First-principles data

| formula | space group | method | mass density [g/cm³] | avg. NN distance rNN [Å] | lattice constant a [Å] | lattice constant c [Å] | average Mg-site bond length (4 nearest neighbors) [Å] |
|---|---|---|---|---|---|---|---|
| Cd3 Mg2 S4 Se1 | R3m | DFT-HSE06 | 3.935 | 2.507 | 4.135 | 50.70 | 2.485 |